Simulation summary

1. K0.5Na0.5Nb0.75Sb0.25O3/CaSnO3 heterostructure, strained to BiAl0.25Sc0.75O3 (001): a dielectric-dependent hybrid + SOC (remark: this method failed a lab check: barrier for electrons) conduction band offset E_c(CaSnO3) − E_c(K0.5Na0.5Nb0.75Sb0.25O3) 0.962 eV
2. In0.375Ga0.625As0.6875Sb0.3125/In0.1875Al0.6875Ga0.125Sb heterostructure, strained to GaAs0.125Sb0.875 (001): HSE06 + SOC conduction band offset E_c(In0.1875Al0.6875Ga0.125Sb) − E_c(In0.375Ga0.625As0.6875Sb0.3125) 1.02 eV, valence band offset E_v(In0.375Ga0.625As0.6875Sb0.3125) − E_v(In0.1875Al0.6875Ga0.125Sb) -0.110 eV, calculated bandgap of In0.375Ga0.625As0.6875Sb0.3125 0.257 eV, calculated bandgap of In0.1875Al0.6875Ga0.125Sb 1.16 eV
3. MoSc–HfO2 interface: r2SCAN meta-GGA (remark: a learned potential made the glass; this method failed a lab check: effective work function on HfO₂) gate electrode EWF 3.37 eV
4. film of Ia-3 Dy2O3 (110) on P-3m1 Pr2O2S (0001): r2SCAN+rVV10 with HSE06 band edges (remark: 4f levels left out) valence band offset E_v(Dy2O3) − E_v(Pr2O2S) -1.15 eV, conduction band offset E_c(Dy2O3) − E_c(Pr2O2S) 0.470 eV
5. R-3c Al2O3 (0001) covered by Im-3m Nb (111): r2SCAN+rVV10 with HSE06 band edges (remark: this method failed a lab check: a barrier's change between two metals on one substrate) electron Schottky barrier 3.77 eV, hole Schottky barrier 4.43 eV
6. I4_1/amd Sn (100) on top of P-4m2 AlInP2 (100) [zincblende (110)]: r2SCAN+rVV10 minimum atom–atom distance between film and substrate 2.64 Å, interface dipole Δ -0.621 eV
7. P6_3/mmc Sr (0001) on top of R-3m GeSb2Te4 (0001): r2SCAN+rVV10 minimum atom–atom distance between film and substrate 3.31 Å, interface dipole Δ -1.27 eV
8. ThNiAs2 (P4/nmm): r2SCAN meta-GGA (remark: the crystal is unstable) energy released on reaction with solid magnesium 1.58 eV per Mg atom